formula & space group & case & measured & functional & remark & result \\
\hline
AgTaO3 & P4/mbm & (101) surface, ending in O over AgTaO, from the bulk band edges & - & DFT-r2SCAN & - & conduction band minimum below the vacuum level 4.30 eV \\
wurtzite-stannite Ag$_2$S$_4$SiZn & - & aluminum substitutional on zinc (Al$_{Zn}$) & - & r2SCAN with HSE06 band edges & further charges may be stable & (+/−) thermodynamic transition level above the valence band edge 2.44 eV; (+/−) thermodynamic transition level below the conduction band edge 0.10 eV \\
LuV0.5Mn0.5O3 & Pnma & random alloy & - & DFT-HSE06 & - & calculated band-gap energy 1.48 eV \\
NiAs-type barium oxide & - & cerium substitutional on barium (Ce$_{Ba}$) & - & r2SCAN with HSE06 band edges & further charges may be stable & zero-phonon line for hole capture in charge state +1 2.51 eV; E$_{rel}$ (h⁺ capture at q = +1) 0.93 eV; mean phonon energy ħω for hole capture at q = +1 48 meV; Huang–Rhys factor S (lower bound, hole capture, q = +1) 19.2; classical energy barrier for hole capture by multiphonon emission at charge +1 0.67 eV; PL peak position for radiative hole capture by the +1 charge state 1.58 eV \\
Au$_2$O$_{11}$Se$_4$ & C2/c & interstitial hydrogen (H$_{i}$) & - & r2SCAN with HSE06 band edges & further charges may be stable & number of unpaired electrons (q = +1) 0.00; number of unpaired electrons (q = 0) 1 \\
Ag$_2$Nb$_4$O$_{11}$(10-14) slab & R-3c & terminated by 2 O, with Nb$_2$O beneath and, on the other side, O-terminated, with Ag beneath & - & DFT-r2SCAN & - & average surface formation energy 0.85 J m-2; azimuthally averaged mean surface stress (tensile > 0) 1.5 N/m \\
baddeleyite-type hafnium oxide & - & yttrium-scandium pair (Y$_{Hf}$–Sc$_{Hf}$) & - & DFT-HSE06 & the host may rearrange around Sc_Hf–Y_Hf(+1) & net magnetic moment of the defect with charge +1 1 μB \\
silicon carbide(11-20) slab & P3m1 & SiC-terminated, with SiC beneath, from the bulk band edges & SiC (cubic, F-43m): ionisation energy 7 eV (photoemission threshold) & DFT-HSE06 & - & ionization potential 6.45 eV \\
Al$_2$BaTe$_4$ & P4/nbm & barium vacancy (V$_{Ba}$), growth conditions most conducive to defect formation & - & r2SCAN+rVV10 with HSE06 band edges & - & defect formation energy E^f for a mid-gap Fermi level 0.87 eV \\
C$_3$Hf$_2$Nb$_2$ & C2/m & - & - & DFT-r2SCAN & - & calculated E$_g$^SOC 0.00 eV \\
NbS$_2$Sn(10-10) slab & P6$_3$/mmc & Nb-terminated, with Sn$_2$S$_4$ beneath & - & DFT-r2SCAN & - & E$_{surf}$ 0.96 J m-2 \\
barium selenate(100) slab & Pnma & O-terminated, with Ba beneath & - & DFT-r2SCAN & - & E$_{surf}$ 0.59 J m-2 \\